Compound; Space group; Theory; Relative energy of the fluorite structure [meV/atom]
CaCl2; P42/mnm; r2SCAN; 44